First-principles data

| crystal | symmetry | case | method | remark | final-state energy E_FS for N₂ dissociation (adjacent fragments, RPBE) [eV] |
|---|---|---|---|---|---|
| Fe₇Mn₂Si₃ | P3̄m1, No. 164 | (112̄0) surface plane | RPBE | on (11−20), next to Fe, Mn and Si | -0.60 |